DFT results

| Crystal | Symmetry | Case | Theory | Remark | Result |
|---|---|---|---|---|---|
| alpha-cristobalite SiO2 | - | C replacing O (C(O)), dopant: C, 3.12% | HSE06 | - | lattice parameter a 5.094 angstrom; lattice parameter c 7.132 angstrom; average distance from the dopant site to its 2 nearest neighbors 1.797 angstrom; per-atom volume change ΔV/V0 1.980 % |
| Sb2SeTe2 | P-1, #2 | - | MACE-MPA-0+D3(BJ) (machine-learned potential) | - | polycrystalline shear modulus in the Voigt-Reuss-Hill approximation 16.69 GPa; aggregate Young's modulus Y (VRH) 43.01 GPa; ν_VRH 0.289 |
| Na2Pd3O4 | Immm, #71 | neutral Na vacancy (V(Na)), 36-atom simulation cell, with respect to the elemental phases | MACE-MPA-0+D3(BJ) (machine-learned potential) | - | defect formation enthalpy ΔHf 2.5 eV |
| Sc4C2SbTe | P-6m2, #187 | (11-20) facet, 6.9 Å thick | PBEsol | - | surface energy 1.3 J m⁻² |
| InGa6AlP8 | P1 | neutral Ga vacancy (site 2 of 6), 32-atom cell, from the pure elements | LDA | doubtful: it includes the strain energy of another functional's geometry | defect formation enthalpy ΔHf 3.0 eV |
| Ca4Sb2N | I4/mmm | (100) surface, 7.1 Å film | PBEsol | - | density of states within about 0.2 eV of the Fermi energy 0.674 states/eV per atom |
| CuBC4N4 | P-43m, #215 | Te replacing Cu (Te(Cu)), 1 of 4 replaced | PBEsol | - | total spin magnetic moment of the cell 1 Bohr magnetons; largest local spin magnetic moment μ_spin 0.272 Bohr magnetons |
| Fe4NiGa2 | C2/m | - | r²SCAN | - | net magnetization 1.4 μB per atom |
| Be3ZnCd2Se3Te3 | P31m | - | PBEsol | - | calculated E_gap 1.3 eV |
| HfSnO4 | Pmmm, #47 | La replacing Hf (La(Hf)) (site 2 of 2), 1 of 4 replaced | r2SCANh | doubtful: the run may have ended in a false, metastable or unconverged electronic or spin state | calculated largest gap near EF 2.856 eV; total spin magnetic moment of the cell 0.250 Bohr magnetons; largest local spin magnetic moment μ_spin 0.034 Bohr magnetons |
| Rb2CuAuBr6 | I4/mmm, #139 | - | HSE06 | - | calculated E_gap 1.3 eV |
| Sc3GaO6 | R-3 | Sn substituting for Ga (site 1 of 2), 1 in 4 | PBEsol | - | energy of substitution 3.4 eV |